Calculated properties

| Formula | Symmetry | Method | Remark | ΔEf [eV per atom] |
|---|---|---|---|---|
| trigonal Mg2Pd3Sb | P-3m1 | HSE | doubtful: it includes the strain energy of another functional's geometry | -0.84 |
| tetragonal ordered Hg0.5Cd0.5C2N2S2 | I-4 | r²SCAN+SOC | - | 0.11 |
| hexagonal La2PtPdP2 | P-6m2 | mBEEF | - | -1.45 |
| hexagonal HfCuAl | P-6m2 | r²SCAN+rVV10+SOC | - | -0.38 |
| cubic TaW2Ru | F-43m | HSE | doubtful: it includes the strain energy of another functional's geometry | -0.08 |
| orthorhombic CuIrSiS4 | Imma | SOGGA | - | -0.63 |
| trigonal ordered In0.5Ga0.5S0.5Te0.5 | P-3m1 | PET-MAD-S 1.6+D3(BJ) (machine-learned potential) | - | -0.50 |
| tetragonal TaW7 | P4/mmm | GGA-PBEsol | - | -0.06 |
| tetragonal Li2HgSiSe4 | I-42m | r²SCAN+SOC | doubtful: it includes the strain energy of another functional's geometry | -0.85 |
| orthorhombic Hf2NiAl | Pmm2 | PET-OMat-S (machine-learned potential) | - | -0.29 |
| HfTi4MoN6 | P4/mmm | optB88-vdW | doubtful: it includes the strain energy of another functional's geometry | -1.75 |
| CdLaCuGa2 | I-4m2 | AM05 | - | -0.42 |
| LaLu2Ga2 | I4/mmm | r²SCAN+rVV10 | - | -0.54 |
| tetragonal PoAl2S4 | I4/m | r²SCAN | - | -0.94 |
| Ti2Nb2N3 | I4/mmm | PET-OMat-S (machine-learned potential) | - | -1.35 |
| monoclinic CuSbS4 | C2/c | r²SCAN+D3(BJ) | - | -0.06 |
| Sc3Ni2Hg | P4/mmm | GGA-PBEsol | - | -0.51 |
| rhombohedral ordered Mg0.5Hg0.5S | R-3m | DFT-LDA | - | -0.84 |
| tetragonal AgCuAl2Se4 | I-42m | GGA-PBEsol | - | -0.56 |
| Sc2TiB6 | P6/mmm | HSE | doubtful: it includes the strain energy of another functional's geometry | -0.97 |
| orthorhombic HfSi2GeO8 | Cmmm | r²SCAN | - | -2.68 |
| Ti2MoWGe4Si4 | C222 | PET-OMat-S (machine-learned potential) | - | -0.32 |
| tetragonal RbNa2SbO4 | I-42m | GGA-PBEsol | - | -1.60 |
| rhombohedral Ti2Pt2GePb | R3m | GGA-PBEsol | - | -0.68 |